Computed values

PET-OMAD-S (machine-learned potential) run on Na2O2Pt (Immm, orthorhombic), +1.2% biaxial strain parallel to (001) (remark: without LO-TO splitting) finished: maximum zone-center phonon frequency (no LO-TO splitting) = 553 1/cm